Calculated properties

Within r2SCAN+rVV10, glassy Nb-La-O (cation ratio Nb:La = 93:7) (remark: a learned potential made the glass) is found to have an avg. CN of cations of 5.744, an average bond length d_avg of 2.002 Å and an energy of formation ΔE_f of -2.903 eV/atom.